Calculated properties

With r2SCAN+rVV10, we obtain for an inhibitor layer of 2,2,6,6-tetramethyl-3,5-heptanedione (enol) (bound by Hthd + OH* → C11H19O2* + H2O) on amorphous SiO2 with 4.1 OH per nm² (1.45 nm² cell, 0.7 molecules per nm²) (remark: one patch of a glass that a learned potential made; the slab has a lower form) a projected vdW area of the molecules per unit surface area, overlaps counted once of 0.38, a maximum opening diameter of 6.5 angstrom and an average height of each molecule's highest atom above the surface of 4.4 angstrom.
With r2SCAN+rVV10, we obtain for an inhibitor layer of pinacolborane (bound by HBpin + H* → BC6H12O2* + H2) on amorphous Si3N4 with 4.3 NH2 and 4.3 NH per nm² (1.16 nm² cell, 0.9 molecules per nm²) (remark: one patch of a glass that a learned potential made; the slab has a lower form) a projected vdW area of the molecules per unit surface area, overlaps counted once of 0.33, a maximum opening diameter of 8.0 angstrom and an average height of each molecule's highest atom above the surface of 5.3 angstrom.
With r2SCAN+rVV10, we obtain for an inhibitor layer of pinacolborane (bound by HBpin → BC6H12O2* + ½ H2) on bare Cu(111) slab (in-plane cell area 1.48 nm², areal density of 0.7 molecules/nm²) a projected vdW area of the molecules per unit surface area, overlaps counted once of 0.26, a maximum opening diameter of 7.9 angstrom and an average height of each molecule's highest atom above the surface of 5.9 angstrom.
With r2SCAN+rVV10, we obtain for an inhibitor layer of N,N-dimethylaniline (bound by PhNMe2 → C8H10N* + ½ H2) on clean TiN(100) (in-plane cell area 1.78 nm², areal density of 0.6 molecules/nm²) (remark: its electronic state is in doubt) a projected vdW area of the molecules per unit surface area, overlaps counted once of 0.24, a maximum opening diameter of 10.1 angstrom and an average height of each molecule's highest atom above the surface of 5.6 angstrom.
With r2SCAN+rVV10, we obtain for an inhibitor layer of iodoethane (bound by EtI → C2H4* + I* + ½ H2) on bare Ru(0001) (1.57 nm² cell, 0.6 molecules per nm²) (remark: the first product reacted further) a projected vdW area of the molecules per unit surface area, overlaps counted once of 0.20, a maximum opening diameter of 9.2 angstrom and an average height of each molecule's highest atom above the surface of 2.6 angstrom.